IrGe₄ (space group P3₁21, trigonal), Au(Ge) (site 1 of 3), 1 in 24
functional: DFT-LDA
DOS within ~0.4 eV of EF: 0.282 states/eV per atom

Mn₂Fe₄PdPtCo₄ (space group C2/m, monoclinic)
functional: rMS-RPBEl
DOS within ~0.4 eV of EF: 0.595 states/eV per atom
spin polarization ratio near the Fermi energy: -48.54 %
largest on-site spin moment: 3.750 Bohr magnetons

PtSeTe (space group C2/m, monoclinic)
functional: HISS
DOS within ~0.4 eV of EF: 0.225 states/eV per atom

NbCu2Al (space group P4/mmm)
functional: BEEF-vdW
DOS within ~0.4 eV of EF: 0.553 states/eV per atom

Co7NiCu4 (space group P3m1)
functional: DFT-LDA
DOS within ~0.4 eV of EF: 0.955 states/eV per atom
spin polarization ratio near the Fermi energy: -23.73 %
largest on-site spin moment: 1.492 Bohr magnetons

CsNaHgF₆ (space group P312, trigonal)
functional: HSE
remark: doubtful: the run may have ended in a false, metastable or unconverged electronic or spin state
DOS within ~0.4 eV of EF: 0.615 states/eV per atom

Ta₅WCN₅ (space group Pm, monoclinic), neutral V(Ta) (site 5 of 5), 24-atom cell
functional: r2SCAN+SOC
DOS within ~0.4 eV of EF: 0.236 states/eV per atom

BaSr (space group P63/mmc)
functional: HSEsol
DOS within ~0.4 eV of EF: 1.198 states/eV per atom

La₂Pd₄Ga₃Si (space group C222, orthorhombic), Hg(Ga) (4-fold site), 1 in 9
functional: r2SCAN+D3(BJ)
DOS within ~0.4 eV of EF: 0.532 states/eV per atom

SrMg₆Sn₂ (space group P4/mmm, tetragonal), Bi(Sn), 1 in 8
functional: HISS
remark: doubtful
DOS within ~0.4 eV of EF: 0.297 states/eV per atom

ScCu₅Ga₇ (space group Cm, monoclinic)
functional: r2SCAN+SOC
DOS within ~0.4 eV of EF: 0.246 states/eV per atom

Y4AuGaO (space group P21/m), neutral Ga-on-Y antisite (next to 1 O), 28-atom cell
functional: r²SCAN
DOS within ~0.4 eV of EF: 0.447 states/eV per atom

ZrAuCu (space group P6̄m2, hexagonal), Cd(Cu), 1 in 12
functional: DFT-LDA
DOS within ~0.4 eV of EF: 0.604 states/eV per atom

ZrFe₄Si₂ (space group P4₂/mnm, tetragonal)
functional: HISS
DOS within ~0.4 eV of EF: 0.332 states/eV per atom
spin polarization ratio near the Fermi energy: -21.49 %
largest on-site spin moment: 3.089 Bohr magnetons

Cr2WMoN4 (space group P3m1), Sn substituting for Cr (site 2 of 4), 25% Sn
functional: HISS
DOS within ~0.4 eV of EF: 0.220 states/eV per atom
spin polarization ratio near the Fermi energy: -26.31 %
total magnetization of the cell: 7.867 Bohr magnetons
largest on-site spin moment: 2.607 Bohr magnetons

WPd₃Cu₂ (space group P4/mmm, tetragonal), Ag(Cu), 1 in 8
functional: GGA-PBEsol
DOS within ~0.4 eV of EF: 0.648 states/eV per atom